We ran r2SCAN with HSE06 band edges on HfSi2 on InGaAs2(001) (remark: this method failed a lab check: a barrier's change between two contacts on one III–V crystal; this method failed a lab check: a barrier's change between two nitrides or other such compounds on Si or Ge) and found that its Schottky barrier to the conduction band is -0.153 eV and its Schottky barrier to the valence band is 0.672 eV. When the CsCl-type PrCd(110)/cubic BP(110) interface is calculated with r2SCAN+rVV10 with HSE06 band edges (remark: this method failed a lab check: a barrier's change between two metals on one substrate; 4f levels left out), the Schottky barrier to the conduction band is 1.30 eV and the Schottky barrier to the valence band is 0.649 eV.